Calculated properties

1. otherwise hydrogen-terminated Si(110) surface, reaction Si3H8(g) → Si2H5* + SiH3* (dissociative adsorption) at two top atoms that face each other across a trough (bare Si and bare Si), 1.25 nm² simulation cell: r²SCAN+rVV10 Si-Si distance at the transition state (a bond that the reaction forms, shorter of two) 2.65 Å, Si-Si distance at the transition state (a bond that the reaction forms, longer of two) 3.13 Å, TS bond length of the Si–Si bond that is cleaved 2.40 Å, lower bound on the TS imaginary frequency 107 cm^-1